DFT results

compound  system  method  q_Hirshfeld(Ir) in product 1 [e]  newly formed H–H bond length in the second product [Å]  Mayer bond order of the new H-H bond in the second product
gas-phase abstraction Ir(Me-amd)(CO)₂ + H → Ir(CH₃NC(CH₃)NCH₂)(CO)₂ + H₂  Me-amd: N,N'-dimethylacetamidinate  ωB97X-D3(BJ)  0.03  0.76  1.00